First-principles data

Within DFT (PBEsol), B interstitial migration in monoclinic HfO2 (path: the lowest for long-range travel along one line, charge +3) (remark: not checked against measurements) is found to have a migration barrier of 0.53 eV.
the reaction CH2C(CH2)O* + O* → CH2C(CH)O* + OH* on the Cu(111) surface was studied in harmonic transition-state theory on optB88-vdW//rev-vdW-DF2 (remark: the same calculation in rev-vdW-DF2 missed its lab check on barriers), where its log10 of the forward rate constant in s⁻¹ (200 °C, per site at unit coverages) equals 0.5, its log10 of the forward rate constant in s⁻¹ (300 °C, per site at unit coverages) equals 2.7, its log10 of the forward rate constant in s⁻¹ (400 °C, per site at unit coverages) equals 4.3 and its log10 of the backward rate constant in s⁻¹ (300 °C, per site at unit coverages) equals 7.0.
Pbcn-phase HfO2 with In and Ta substituting 12.5% and 12.5% of the cations, respectively (σ = 0, single SQS configuration, Hf24In4Ta4O64) was studied in HSE06 on r2SCAN+rVV10 geometries (remark: not checked against measurements), where its highest filled level relative to the polar Pca21 phase's (aligned at the anions) equals -0.31 eV and its lowest empty level relative to the polar Pca21 phase's (aligned at the anions) equals 0.02 eV.
Within DD-PBE0 on HSE06 geometries, the B–vacancy pair in Si-I (charge -1, spin 1, about C3v symmetry, nucleus: Si with 4 Si at 2.36 to 2.37 Å, 3.97 Å from the atom with the most spin, mean of 3 alike) (remark: the isotropic part lacks core polarization) is found to have an isotropic ²⁹Si hyperfine coupling a of -10.3 MHz and an axial ²⁹Si hyperfine coupling b (A∥ = a + 2b) of -1.66 MHz.
Within RPBE//rev-vdW-DF2, AlH(CH3)Br adsorbed on Al-terminated γ-TiAl(110) (remark: the same calculation in rev-vdW-DF2 missed its lab check; some starts fell apart, so it may be short-lived) is found to have an adsorption energy (negative if bound) of -1.21 eV and a formation energy (against Al(s), HBr(g), CH4(g) and H2(g)) of -1.21 eV.
An O atom (bonded to 1 In, 1 Ga and 1 Zn; 3.05 Å from the defect) at an O vacancy (charge 0; the missing O was bonded to 1 In, 2 Ga and 1 Zn; nearest metals Zn at 1.5 Å, Ga at 1.7 Å, Ga at 2.3 Å, In at 2.4 Å and Ga at 3.7 Å) in low-density non-crystalline InGaZnO4 (mass density 5.53 g/cm³) was studied in r2SCAN meta-GGA (remark: such values missed their lab check; a learned potential made the glass), where its quadrupole coupling C_Q of ¹⁷O equals 4.17 MHz and its field-gradient asymmetry η equals 0.40.
a regular Zn-O bond near the interface of amorphous SiO2 on amorphous InGaZnO4 (0.6 Å into the amorphous SiO2 from interface 1, total charge 0, reaction: Zn-O + HCl → Zn-Cl + H-O) was studied in r2SCAN meta-GGA (remark: one path at one site in one model; not checked against measurements), where its energy of the initial state relative to the neutral site alone and HCl in the gas equals -0.08 eV, its energy of the transition state relative to the neutral site alone and HCl in the gas equals 2.49 eV and its energy of the final state relative to the neutral site alone and HCl in the gas equals 2.13 eV.
The reaction WF6 → WF5* + F* on bare ruthenium(0001) (1.01 nm² periodic slab model) was studied in optB88-vdW//r2SCAN+rVV10 (remark: r2SCAN+rVV10 missed its lab check on barriers; a higher saddle may lie on the way), where its activation barrier (from the adsorbed state) equals 0.09 eV and its transition-state energy (relative to the separated reactants) equals -0.64 eV.
Within r2SCAN on r2SCAN+rVV10 geometries, a C atom (bonded to H and 2 C; one of 3 alike) of intact adsorbed MgCp2 on Si3N4(0001) (β phase, NH2: 6.0 nm⁻², NH: 6.0 nm⁻²) (adsorbed at an areal density of 0.67/nm²) (remark: partly dissociated, with a bond stretched by over 18%) is found to have a Bader charge of C (ground state) of -0.08 e, a Bader charge of C (with the core hole, counting its charge) of -1.26 e, an adsorbate's gain of Bader electrons with the core hole (which overstates the charge transfer) of 0.09 and a range of the initial-state C 1s shifts over the like atoms (highest less lowest) of 0.26 eV.
A Mo atom (bonded to 2 O and 2 Cl, and to 2 Ir of the surface) of intact adsorbed MoO2Cl2 on bare Ir(111) (coverage 0.98 per nm²) was studied in PBEsol ΔSCF on r2SCAN+rVV10 geometries (remark: not checked against measurements; partly dissociated, with a bond stretched by over 18%; at best metastable, as a reacted form is lower; less sure for a transition metal in a compound), where its core-level Mo 3d5/2 binding-energy shift (relative to Mo bonded to 2 O and 2 Cl in gaseous MoO2Cl2, after adding the adsorbate-free surface's work function) equals -4.11 eV.
the reaction Al(CH3CH(CH2)CH3)2(Cp)* → Al(CH3CH(CH2)CH3)(Cp)* + CH3CH(CH2)CH3* on Al-terminated RuAl(100) was studied in rev-vdW-DF2, where its Al-C distance in the transition state (breaking bond) equals 3.58 Å, its magnitude of the transition state's imaginary frequency (rigid slab) equals 61 cm-1, its net Bader charge on the adsorbate in the transition state equals -2.21 e and its zero-point correction to the forward barrier equals -0.02 eV.
the aqueous cleavage of the Si-N bond of Si(OH)3-NHSiH3 (a cluster model of silicon nitride) by water (3 further explicit waters, in pure water, associative path) was studied in LC-ωPBE-D3(BJ)/SMD//B3LYP-D4 (remark: this method missed its lab check), where its Gibbs energy of the reactant complex relative to the separated reactants (25 °C) equals 14.0 kJ/mol, its Gibbs energy of the first transition state relative to the separated reactants (Si-O forms and 2 H transfers, 25 °C) equals 87.9 kJ/mol, its Gibbs energy of the intermediate relative to the separated reactants (adduct, 25 °C) equals 25.2 kJ/mol and its Gibbs energy of the product complex relative to the separated reactants (25 °C) equals -17.8 kJ/mol.